Calculated properties

Compound	System	Method	Remark	Result
elementary step Al(CH3)2Cl* ⟶ Al(CH3)Cl* + CH3* on Al3Ti(110) (Al termination) precovered with 3.6 CH3CH(CH3)O/nm²	cell cross-section 1.4 nm^2	harmonic transition-state theory on rev-vdW-DF2	this method missed its lab check on clean surfaces' barriers; the layer rearranges into a higher form than its reference, and a lower one may exist; no saddle, and the path may rise further; may be too fast, as any rise to the separated fragments isn't counted	log10(reaction probability per collision from the gas) at 300 °C, site blocking by the layer ignored -2.9
Nb_6 adsorbed on pristine β-Mo2N(001)	most stable cluster geometry obtained, surface reaction not included	r2SCAN+rVV10	this method missed its lab check; rests on an intact structure that is metastable against reacting with the surface; the slab's magnetism may be an artefact	energy released per atom when isolated adatoms aggregate into the cluster (positive if exothermic) 0.88 eV; energy required to detach a single atom from the cluster onto the bare surface as an isolated adatom 1.12 eV; formation energy per atom with respect to bulk metal 0.79 eV; per-atom atomization energy of the supported cluster, to free atoms and the bare surface 5.97 eV; splitting energy into 4-atom + 2-atom adsorbed clusters 1.33 eV; splitting energy into 3-atom + 3-atom adsorbed clusters 2.18 eV
the gas-phase abstraction Pt(CH3)3Cp + O → Pt(CH2)(CH3)2Cp + OH	-	PW6B95-D3(BJ)//ωB97X-D3(BJ)	the same calculation in ωB97M-V missed its lab check on transition metals' reaction enthalpies	heat of reaction ΔH at 298 K -12.1 kJ mol⁻¹
the gas-phase addition CrO2Cl2 + CH3OH → Cr(OHCH2O)(OH)Cl2	-	PBE0-D3(BJ)//ωB97X-D3(BJ)	not checked against measurements	heat of reaction ΔH at 298 K -232.7 kJ mol⁻¹